Crystal  System  Theory  Remark  E_vac − E_CBM [eV]
Bi1 Sb1 Se3  two-dimensional (2D) nanosheet, isotropic in-plane strain of +1%  DFT-r2SCAN  doubtful  5.10
S3 Sb4 Se1 Te2  two-dimensional (2D) nanosheet, uniaxial strain of +2% parallel to the shortest primitive vector  DFT-PBEsol  doubtful  4.70
Hf1 S5 Se1 Sn2  two-dimensional (2D) nanosheet, isotropic in-plane strain of -2.4%  DFT-PBE  -  5.33
Ga1 In1 Se1 Te1  two-dimensional (2D) nanosheet  rSCAN  doubtful  4.57
Bi4S3Se3  sheet  DFT-PBEsol  -  5.34
Ge1 Pt3 Se4  two-dimensional (2D) nanosheet  DFT-PBE  doubtful  5.25
Hf2 S3 Se4 Sn2 Te1  two-dimensional (2D) nanosheet, isotropic in-plane strain of +1%  DFT-PBE  -  5.67
WSSe  sheet  DFT-PBEsol  doubtful  3.97
InSe  sheet, +2.4% uniaxial strain in its plane, at right angles to a shortest lattice vector  DFT-PBE  -  4.61
nickel bromide (NiBr2)  two-dimensional (2D) nanosheet  DFT-HSE06  -  3.91
Ge1 S1 Se1  two-dimensional (2D) nanosheet, constrained to the PtSSe lattice  HSE03  doubtful  5.93
Bi1 Sb3 Se3 Te3  two-dimensional (2D) nanosheet, isotropic in-plane strain of +2.4%  HSE06@PBE  doubtful  4.46
SbNbC2  sheet  DFT-PBE  doubtful  5.15
Bi1 Sb1 Te3  two-dimensional (2D) nanosheet  PBE+rVV10L  -  4.29
Al4 Cl3 N3  two-dimensional (2D) nanosheet  HSE06@PBE  doubtful  2.77
SnPt2SSe5  sheet  DFT-PBE  doubtful: the k-points may have missed a band edge, or a crossing of bands  4.58